First-principles data

With r2SCAN, we obtain for trigonal InTiTaO6 (P-31c, trigonal) a Ti–O nearest-neighbor distance of 1.96 Å, a Ta–O nearest-neighbor distance of 1.98 Å and an In–O nearest-neighbor distance of 2.19 Å.

With r2SCAN, we obtain for orthorhombic SrRhPtAl5 (Imm2, orthorhombic) a Rh–Al nearest-neighbor distance of 2.33 Å, a Pt–Al nearest-neighbor distance of 2.39 Å and a Sr–Pt nearest-neighbor distance of 3.34 Å.

With r²SCAN+U, we obtain for orthorhombic Ni2VBO6 (Pnma, orthorhombic) a B–O nearest-neighbor distance of 1.43 Å, a V–O nearest-neighbor distance of 1.69 Å and a Ni–O nearest-neighbor distance of 1.99 Å.

With r²SCAN+rVV10, we obtain for rhombohedral Tl2HgNpBr6 (R3, rhombohedral) a Np–Br nearest-neighbor distance of 2.76 Å, a Tl–Br nearest-neighbor distance of 3.24 Å and a Tl–Hg nearest-neighbor distance of 3.42 Å.

Calculations on rhombohedral Ba2Pd6AgB (R-3m, rhombohedral) with r2SCAN yield a Pd–B nearest-neighbor distance of 2.10 Å, a Pd–Ag nearest-neighbor distance of 2.76 Å and a Ba–Pd nearest-neighbor distance of 3.17 Å.

With r2SCAN, we obtain for orthorhombic YSnGe (Cmcm, orthorhombic) a smallest germanium–germanium separation d_min of 2.61 Å, a smallest tin–tin separation d_min of 2.93 Å and an Y–Ge nearest-neighbor distance of 3.03 Å.

Calculations on RaMgF4 (Cmc21) with r2SCAN yield a Mg–F nearest-neighbor distance of 1.93 Å and a Ra–F nearest-neighbor distance of 2.70 Å.

With r2SCAN, we obtain for V3AsSe3 (P63/m) a V–Se nearest-neighbor distance of 2.50 Å and a V–As nearest-neighbor distance of 2.54 Å.